Computed values

compound	space group	functional	V/N [Å³ per atom]
cubic Cs2NaTlF6	Fm-3m, #225	DFT-PBEsol	18